A Cl atom (bonded to Ta; Cl-Ta 2.32 Å) of intact adsorbed TaCl5 on clean amorphous InGaZnO₄ (0.86 nm⁻² coverage) was studied in HSE06 ΔSCF on r2SCAN+rVV10 geometries (remark: its lab check passed, but had no case like this; one small patch, and a learned potential made the glass; partly dissociated, with a bond stretched by over 18%; a bond of the surface opens), where its Cl 2p3/2 binding energy (referenced to the vacuum level of the adsorbate-free surface, calibrated to one measured line) equals 204.61 eV.

A C atom (in C12H15Hf; bonded to 3 H and C; one of 2 alike) of the adsorbed product of the step O-Hf(MeCp)2(OMe)* → O-HfH(MeCp)2* + H2C=O (earlier: Hf(MeCp)2Me(OMe) binds at O-H and loses Me as CH4) on α-cristobalite SiO₂(101) surface with 4.9 single silanol groups per nm² (0.61 nm⁻² coverage) was studied in r2SCAN on r2SCAN+rVV10 geometries (remark: the product may have lower forms), where its atoms-in-molecules (AIM) charge on C in the ground state equals 0.02 e, its C Bader charge (core-hole state, incl. hole charge) equals -1.14 e, its increase in the adsorbate's Bader electron population with the core hole (an overestimate of the charge transfer) equals 0.07 and its initial-state C 1s CLS range over like atoms (max − min) equals 0.12 eV.

Within LAK + Landauer transport, the asymmetric 52.2° grain boundary (5 -11 3)/(-5 -9 7) (Σ31) in fcc Al (remark: the same calculation in r2SCAN missed its lab check) is found to have a specific resistance of 0.354 fΩ m², a mean reflection coefficient for electrons arriving from the (5 1̄1 3) grain of 33.5 %, a mean reflection coefficient for electrons arriving from the (5̄ 9̄ 7) grain of 32.0 % and a Landauer conductance per unit cross-sectional area of 0.9269 ×10¹⁵ S/m².

Within HSE06 on r2SCAN geometries, a Zn atom (bonded to 4 O; 3.25 Å from the defect) at an O vacancy holding one H (charge +1; as H on metal; the missing O was bonded to 1 In, 1 Ga and 1 Zn; nearest metals Zn at 1.8 Å, In at 2.2 Å, Ga at 2.7 Å, Zn at 3.3 Å and Zn at 3.7 Å) in non-crystalline In–Ga–Zn oxide with [In]:[Ga]:[Zn] = 1:3:2 (remark: such values missed their lab check; a learned potential made the glass) is found to have a QCC C_Q for Zn-67 of 15.5 MHz.

H interstitial in amorphous In-Ga-Zn-O (In:Ga:Zn = 3:2:1) (174-atom supercell, sample 3, EF at the CBM, referenced to ½H₂) was studied in HISS (remark: a learned potential made the glass; not checked against measurements), where its defect formation energy at the lowest-energy site, q = +1 equals -0.93 eV and its lowest formation energy over sites at charge -1, considering only hydride configurations at -1 equals 0.52 eV.

Within transition-state theory on rev-vdW-DF2//r2SCAN+rVV10, the reaction O-H* + O-Si(OEt)3* → (O)2Si(OEt)2* + EtOH (later ligand exchange; following O-H* + Si(OEt)4 → O-Si(OEt)3* + EtOH; the grafted Si is bonded to one O of the surface) on hydroxylated (0001) surface of α-Al₂O₃ with a bridging OH density of 15.3 nm⁻² (surface supercell of 1.37 nm²) (remark: r2SCAN+rVV10 missed its lab check on barriers) is found to have a log10(k/s⁻¹) at 100 °C of -1.0, a log10(k/s⁻¹) at 200 °C of 1.8, a log10(k/s⁻¹) at 300 °C of 3.6 and a log10(k/s⁻¹) at 400 °C of 4.9.

RuF₅ + SiH₄ → Ru(SiH₃)F₄ + HF (silylation, gas phase) was studied in ωB97X-D3(BJ) (remark: spin-contaminated; a species has a lower, rearranged form; a species is a high-lying doublet, not what would really form), where its reaction entropy ΔSr (298 K, 1 bar) equals 21.5 J/(mol K) and its ΔZPVE from reactants to products equals 1.7 kJ mol⁻¹.

an isolated HfO₂(111) slab of 5 cation planes constructed from the rhombohedral R3 phase (indexed on a 5.1 × 5.1 × 5.1 Å cell, 1×2 cell, with 1 × (O²⁻ added on the positive face and O²⁻ taken off on the negative face) per 88 Å² cell, faces named by its polarization as cut) was studied in r2SCAN+rVV10 (remark: not checked against measurements; the film left that phase as it relaxed, and what it became depends on the search), where its average M–O_2c bond length on the positive polar face equals 1.99 Å, its average Bader charge of O_2c on the P+ surface equals -1.25 e, its average M–O_3c bond length on the positive polar face equals 2.16 Å, its average Bader charge of O_3c on the P+ surface equals -1.34 e, its average M–O_4c bond length on the positive polar face equals 2.17 Å and its average Bader charge of O_4c on the P+ surface equals -1.33 e.

Within ωB97X-D3(BJ), the transition state of the gas-phase ligand exchange Ir(acac)(CO)2 + Si2H6 → IrH(CO)2 + CH3C(O)CHC(CH3)OSiH2SiH3 (singlet path, step 1 of 2; acac: acetylacetonate) is found to have an interatomic distance R(Ir-O) for the bond cleaved during the reaction of 2.07 Å, a MBO of the Ir–O bond that breaks in the reaction of 0.74, an interatomic distance R(Si-H) for the bond cleaved during the reaction of 1.65 Å, a MBO of the Si–H bond that breaks in the reaction of 0.66, an iridium–hydrogen distance for the bond that the reaction forms of 1.74 Å and a Mayer bond order of the Ir–H bond formed in the reaction of 0.34.

TiIr in P4/mmm (r2SCAN structure) was studied in r2SCAN + Boltzmann transport with a constant mean free path (remark: not checked against measurements; the lattice has imaginary phonons at 295 K in one or more functionals), where its transverse orbital magnetoresistance Δρ/ρ at Bλ = 100 T nm (averaged over three axes) equals 0.44 %, its transverse orbital magnetoresistance Δρ/ρ at Bλ = 1000 T nm (averaged over three axes) equals 19 %, its three-axis-averaged longitudinal orbital magnetoresistance at Bλ = 100 T·nm equals 0.13 % and its three-axis-averaged longitudinal orbital magnetoresistance at Bλ = 1000 T·nm equals 3.7 %.

Within DD-RSH-CAM, a Na interstitial defect in orthorhombic Si₂CN₄ in Aea2, orthorhombic (remark: a lower state may be missing; the carriers may be the host's own; this method missed its lab check) is found to have a (+1/0) level relative to the valence band maximum of 5.07 eV and a (+1/0) level's depth below the conduction band minimum of 2.40 eV.

A pair made of Si on the Hf site and N on the O site in monoclinic ZrHfO₄ in Pc, monoclinic (atomically ordered alloy, global-minimum geometry for each charge state q) was studied in DFT-HSE06 (remark: the supercell may bias an open shell's anisotropy; not checked against measurements), where its change in defect formation energy at +1.5% volumetric strain under hydrostatic deformation, charge state +2, Fermi level at the VBM equals -74 meV, its change in defect formation energy at -2% biaxial strain in the (001) plane for charge state +2, with the Fermi level at the VBM equals 83 meV, its change in defect formation energy at +2% biaxial strain in the (001) plane for charge state +2, with the Fermi level at the VBM equals -262 meV and its formation energy change ΔE_form at the VBM for defect charge +2 (uniaxial stress ∥ [100], +1% strain) equals -114 meV.